DFT results

PBEsol predicts that Ca2BiSbO6 (No. 148) has a G_VRH of 59.91 GPa, a Hill-averaged Young's modulus of 155.1 GPa, a stiffness matrix element C11 of 235.7 GPa and a stiffness matrix element C12 of 108.1 GPa.